First-principles data

DFT (PBEsol) run on C15 CaPd2 in Fd-3m, at 1.5 GPa finished: density of states within about 0.2 eV of the Fermi level = 0.580 states/eV per atom
LAK run on Cs2WTlF6 in Fm-3m, No. 225 finished: density of states within about 0.2 eV of the Fermi level = 1.635 states/eV per atom
rSCAN run on PbGe7 in P3m1, No. 156 finished: density of states within about 0.2 eV of the Fermi level = 0.115 states/eV per atom
DFT-LDA run on Cd2YCP in P4mm, No. 99, on the lattice of Mg2YCP finished: density of states within about 0.2 eV of the Fermi level = 0.190 states/eV per atom
DFT (PBEsol) run on AlB2N2As in Cm, No. 8 finished: density of states within about 0.2 eV of the Fermi level = 0.148 states/eV per atom
DFT (PBE) run on TiPt3Si3Ge in Pm, No. 6, +1% uniaxial strain along [010] finished: density of states within about 0.2 eV of the Fermi level = 0.546 states/eV per atom, energy relative to the unstrained cell = 0.497 meV/atom, uniaxial stress, positive in tension = 1.096 GPa
WC run on bismuth monotelluride in Fm-3m, No. 225 finished: density of states within about 0.2 eV of the Fermi level = 0.774 states/eV per atom, mean Fermi velocity = 12.22 10⁵ m/s
DFT-LDA run on Y2NP in R-3m, No. 166, +0.8% uniaxial strain along [1-100] finished: density of states within about 0.2 eV of the Fermi level = 0.134 states/eV per atom